We ran r2SCAN on cesium sodium hafnium oxide (CsNaHfO3) (#63) and found that its u_rms(Hf) along a at 298 K is 0.085 Å, its √⟨u_b²⟩ of Hf at 298 K is 0.084 Å, its rms vibrational amplitude of hafnium in the c direction at 298 K is 0.070 Å, its u_rms(O) along a at 298 K is 0.103 Å, its √⟨u_b²⟩ of O at 298 K is 0.120 Å and its rms vibrational amplitude of oxygen in the c direction at 298 K is 0.098 Å.
When sodium chromium oxide (NaCr3O8) (#12) is calculated with r2SCAN+U, the u_rms(Na) along a at 298 K is 0.147 Å, the √⟨u_b²⟩ of Na at 298 K is 0.156 Å, the rms vibrational amplitude of sodium in the c direction at 298 K is 0.107 Å, the u_rms(Cr) along a at 298 K is 0.082 Å, the √⟨u_b²⟩ of Cr at 298 K is 0.073 Å and the rms vibrational amplitude of chromium in the c direction at 298 K is 0.088 Å.
We ran r2SCAN+rVV10 on ordered In0.5Ga0.5Se0.5S0.5 (#164) and found that its rms vibrational amplitude of sulfur in the c direction at 298 K is 0.136 Å and its r.m.s. amplitude of thermal vibration of S transverse to the c-axis at T = 298 K is 0.110 Å.
When NaAl(AsO4)F (C2/c) is calculated with r2SCAN, the u_rms(As) along a at 298 K is 0.058 Å, the √⟨u_b²⟩ of As at 298 K is 0.056 Å, the rms vibrational amplitude of arsenic in the c direction at 298 K is 0.065 Å, the u_rms(O) along a at 298 K is 0.077 Å, the √⟨u_b²⟩ of O at 298 K is 0.079 Å and the rms vibrational amplitude of oxygen in the c direction at 298 K is 0.091 Å.
We ran r2SCAN+rVV10 on monoclinic Pb3(PO4)2 and found that its u_rms(O) along a at 298 K is 0.115 Å, its √⟨u_b²⟩ of O at 298 K is 0.135 Å and its rms vibrational amplitude of oxygen in the c direction at 298 K is 0.138 Å.
We ran r2SCAN on PbCdOCl2 (#14) and found that its u_rms(Pb) along a at 298 K is 0.139 Å, its √⟨u_b²⟩ of Pb at 298 K is 0.131 Å, its rms vibrational amplitude of lead in the c direction at 298 K is 0.125 Å, its u_rms(Cd) along a at 298 K is 0.129 Å, its √⟨u_b²⟩ of Cd at 298 K is 0.137 Å and its rms vibrational amplitude of cadmium in the c direction at 298 K is 0.122 Å.
We ran r2SCAN+U on LiFeSe4O10 (#30) and found that its u_rms(Se) along a at 298 K is 0.094 Å, its √⟨u_b²⟩ of Se at 298 K is 0.080 Å, its rms vibrational amplitude of selenium in the c direction at 298 K is 0.085 Å, its u_rms(O) along a at 298 K is 0.122 Å, its √⟨u_b²⟩ of O at 298 K is 0.112 Å and its rms vibrational amplitude of oxygen in the c direction at 298 K is 0.101 Å.
We ran r2SCAN+rVV10 on C6H4HgN4S2 (#15) and found that its u_rms(Hg) along a at 298 K is 0.166 Å, its √⟨u_b²⟩ of Hg at 298 K is 0.146 Å, its rms vibrational amplitude of mercury in the c direction at 298 K is 0.141 Å, its u_rms(C) along a at 298 K is 0.180 Å, its √⟨u_b²⟩ of C at 298 K is 0.158 Å and its rms vibrational amplitude of carbon in the c direction at 298 K is 0.163 Å.
We ran r2SCAN+rVV10 on bismuth indium telluride (BiInTe) (#62) and found that its u_rms(Bi) along a at 298 K is 0.129 Å, its √⟨u_b²⟩ of Bi at 298 K is 0.124 Å, its rms vibrational amplitude of bismuth in the c direction at 298 K is 0.138 Å, its u_rms(In) along a at 298 K is 0.123 Å, its √⟨u_b²⟩ of In at 298 K is 0.127 Å and its rms vibrational amplitude of indium in the c direction at 298 K is 0.151 Å.
We ran r2SCAN+U on GdMnO3 (Pnma) and found that its u_rms(O) along a at 298 K is 0.080 Å, its √⟨u_b²⟩ of O at 298 K is 0.076 Å and its rms vibrational amplitude of oxygen in the c direction at 298 K is 0.075 Å.
We ran r2SCAN on Er(SeO3)F (#14) and found that its u_rms(O) along a at 298 K is 0.080 Å, its √⟨u_b²⟩ of O at 298 K is 0.098 Å, its rms vibrational amplitude of oxygen in the c direction at 298 K is 0.107 Å, its u_rms(F) along a at 298 K is 0.131 Å, its √⟨u_b²⟩ of F at 298 K is 0.088 Å and its rms vibrational amplitude of fluorine in the c direction at 298 K is 0.080 Å.
When Sr4N2Se (#63) is calculated with r2SCAN, the u_rms(Sr) along a at 298 K is 0.112 Å, the √⟨u_b²⟩ of Sr at 298 K is 0.101 Å, the rms vibrational amplitude of strontium in the c direction at 298 K is 0.097 Å, the u_rms(N) along a at 298 K is 0.126 Å, the √⟨u_b²⟩ of N at 298 K is 0.110 Å and the rms vibrational amplitude of nitrogen in the c direction at 298 K is 0.108 Å.
When nickel chromium selenide (NiCr2Se4) (#12) is calculated with r2SCAN, the u_rms(Se) along a at 298 K is 0.083 Å, the √⟨u_b²⟩ of Se at 298 K is 0.078 Å and the rms vibrational amplitude of selenium in the c direction at 298 K is 0.078 Å.
We ran r2SCAN+rVV10 on ordered K3OI0.5Br0.5 (#123) and found that its rms vibrational amplitude of bromine in the c direction at 298 K is 0.175 Å and its r.m.s. amplitude of thermal vibration of Br transverse to the c-axis at T = 298 K is 0.181 Å.
We ran r2SCAN on YbCoGe2 (Cmcm) and found that its u_rms(Yb) along a at 298 K is 0.093 Å, its √⟨u_b²⟩ of Yb at 298 K is 0.092 Å, its rms vibrational amplitude of ytterbium in the c direction at 298 K is 0.092 Å, its u_rms(Co) along a at 298 K is 0.100 Å, its √⟨u_b²⟩ of Co at 298 K is 0.086 Å and its rms vibrational amplitude of cobalt in the c direction at 298 K is 0.094 Å.
When lanthanum silver gallium sulfide (La2AgGaS5) (#36) is calculated with r2SCAN, the u_rms(Ag) along a at 298 K is 0.147 Å, the √⟨u_b²⟩ of Ag at 298 K is 0.132 Å, the rms vibrational amplitude of silver in the c direction at 298 K is 0.182 Å, the u_rms(La) along a at 298 K is 0.077 Å, the √⟨u_b²⟩ of La at 298 K is 0.112 Å and the rms vibrational amplitude of lanthanum in the c direction at 298 K is 0.095 Å.
We ran r2SCAN+rVV10 on platinum telluride (PtTe) (#166) and found that its rms vibrational amplitude of platinum in the c direction at 298 K is 0.097 Å, its r.m.s. amplitude of thermal vibration of Pt transverse to the c-axis at T = 298 K is 0.095 Å, its rms vibrational amplitude of tellurium in the c direction at 298 K is 0.101 Å and its r.m.s. amplitude of thermal vibration of Te transverse to the c-axis at T = 298 K is 0.099 Å.
When hafnium vanadium silicide (HfVSi) (#129) is calculated with r2SCAN, the rms vibrational amplitude of hafnium in the c direction at 298 K is 0.056 Å, the r.m.s. amplitude of thermal vibration of Hf transverse to the c-axis at T = 298 K is 0.059 Å, the rms vibrational amplitude of vanadium in the c direction at 298 K is 0.053 Å, the r.m.s. amplitude of thermal vibration of V transverse to the c-axis at T = 298 K is 0.066 Å, the rms vibrational amplitude of silicon in the c direction at 298 K is 0.063 Å and the r.m.s. amplitude of thermal vibration of Si transverse to the c-axis at T = 298 K is 0.064 Å.
When silver manganese titanium sulfide (Ag3Mn3TiS8) (#166) is calculated with r2SCAN, the rms vibrational amplitude of sulfur in the c direction at 298 K is 0.130 Å and the r.m.s. amplitude of thermal vibration of S transverse to the c-axis at T = 298 K is 0.116 Å.
When barium bromapatite (Ba5(PO4)3Br) is calculated with r2SCAN, the rms vibrational amplitude of barium in the c direction at 298 K is 0.086 Å, the r.m.s. amplitude of thermal vibration of Ba transverse to the c-axis at T = 298 K is 0.099 Å, the rms vibrational amplitude of phosphorus in the c direction at 298 K is 0.081 Å, the r.m.s. amplitude of thermal vibration of P transverse to the c-axis at T = 298 K is 0.083 Å, the rms vibrational amplitude of oxygen in the c direction at 298 K is 0.113 Å and the r.m.s. amplitude of thermal vibration of O transverse to the c-axis at T = 298 K is 0.121 Å.
We ran r2SCAN on Er3O2F5 (#62) and found that its u_rms(F) along a at 298 K is 0.100 Å, its √⟨u_b²⟩ of F at 298 K is 0.107 Å and its rms vibrational amplitude of fluorine in the c direction at 298 K is 0.096 Å.
We ran r2SCAN on copper magnesium fluoride (Cu2MgF6) (#58) and found that its u_rms(F) along a at 298 K is 0.117 Å, its √⟨u_b²⟩ of F at 298 K is 0.107 Å and its rms vibrational amplitude of fluorine in the c direction at 298 K is 0.101 Å.
When NaPr2(SO4)2F3 (#15) is calculated with r2SCAN, the u_rms(Na) along a at 298 K is 0.152 Å, the √⟨u_b²⟩ of Na at 298 K is 0.117 Å, the rms vibrational amplitude of sodium in the c direction at 298 K is 0.151 Å, the u_rms(Pr) along a at 298 K is 0.071 Å, the √⟨u_b²⟩ of Pr at 298 K is 0.071 Å and the rms vibrational amplitude of praseodymium in the c direction at 298 K is 0.069 Å.
We ran r2SCAN on CoNi2 (Immm) and found that its u_rms(Co) along a at 298 K is 0.065 Å, its √⟨u_b²⟩ of Co at 298 K is 0.061 Å, its rms vibrational amplitude of cobalt in the c direction at 298 K is 0.064 Å, its u_rms(Ni) along a at 298 K is 0.064 Å, its √⟨u_b²⟩ of Ni at 298 K is 0.065 Å and its rms vibrational amplitude of nickel in the c direction at 298 K is 0.063 Å.
When Cu3AsSeS3 (#8) is calculated with r2SCAN, the u_rms(Se) along a at 298 K is 0.092 Å, the √⟨u_b²⟩ of Se at 298 K is 0.103 Å, the rms vibrational amplitude of selenium in the c direction at 298 K is 0.100 Å, the u_rms(S) along a at 298 K is 0.096 Å, the √⟨u_b²⟩ of S at 298 K is 0.098 Å and the rms vibrational amplitude of sulfur in the c direction at 298 K is 0.098 Å.
When Na4CdP2 (R-3m) is calculated with r2SCAN+rVV10, the rms vibrational amplitude of sodium in the c direction at 298 K is 0.182 Å, the r.m.s. amplitude of thermal vibration of Na transverse to the c-axis at T = 298 K is 0.143 Å, the rms vibrational amplitude of cadmium in the c direction at 298 K is 0.110 Å, the r.m.s. amplitude of thermal vibration of Cd transverse to the c-axis at T = 298 K is 0.153 Å, the rms vibrational amplitude of phosphorus in the c direction at 298 K is 0.112 Å and the r.m.s. amplitude of thermal vibration of P transverse to the c-axis at T = 298 K is 0.124 Å.
We ran r2SCAN on Ca2BN2F (#62) and found that its u_rms(Ca) along a at 298 K is 0.086 Å, its √⟨u_b²⟩ of Ca at 298 K is 0.085 Å, its rms vibrational amplitude of calcium in the c direction at 298 K is 0.094 Å, its u_rms(B) along a at 298 K is 0.086 Å, its √⟨u_b²⟩ of B at 298 K is 0.085 Å and its rms vibrational amplitude of boron in the c direction at 298 K is 0.084 Å.
We ran r2SCAN+U on titanium vanadium oxide (Ti2VO6) (#58) and found that its u_rms(O) along a at 298 K is 0.076 Å, its √⟨u_b²⟩ of O at 298 K is 0.068 Å and its rms vibrational amplitude of oxygen in the c direction at 298 K is 0.074 Å.
When Y5Si4 (P21/c) is calculated with r2SCAN, the u_rms(Y) along a at 298 K is 0.083 Å, the √⟨u_b²⟩ of Y at 298 K is 0.083 Å, the rms vibrational amplitude of yttrium in the c direction at 298 K is 0.085 Å, the u_rms(Si) along a at 298 K is 0.086 Å, the √⟨u_b²⟩ of Si at 298 K is 0.087 Å and the rms vibrational amplitude of silicon in the c direction at 298 K is 0.089 Å.
When MgTi4(PO4)6 (#148) is calculated with r2SCAN, the rms vibrational amplitude of oxygen in the c direction at 298 K is 0.097 Å and the r.m.s. amplitude of thermal vibration of O transverse to the c-axis at T = 298 K is 0.097 Å.
We ran r2SCAN+U on Cr2SiO4 (#70) and found that its u_rms(O) along a at 298 K is 0.075 Å, its √⟨u_b²⟩ of O at 298 K is 0.097 Å and its rms vibrational amplitude of oxygen in the c direction at 298 K is 0.075 Å.
When ScWN3 (P21/m) is calculated with r2SCAN, the u_rms(Sc) along a at 298 K is 0.070 Å, the √⟨u_b²⟩ of Sc at 298 K is 0.063 Å, the rms vibrational amplitude of scandium in the c direction at 298 K is 0.078 Å, the u_rms(W) along a at 298 K is 0.066 Å, the √⟨u_b²⟩ of W at 298 K is 0.051 Å and the rms vibrational amplitude of tungsten in the c direction at 298 K is 0.070 Å.